| formula | space group | case | theory | remark | solution energy (Mo-rich, Be from bulk Be) [eV] | solution energy (C-rich, Be from bulk Be) [eV] |
|---|---|---|---|---|---|---|
| dimolybdenum carbide | Pbcn | Be(C) center, element-rich limits at μi = μi(pure element) or where a vacancy formation energy reaches zero, other compounds neglected | r2SCAN | not checked against measurements | 1.45 | 1.95 |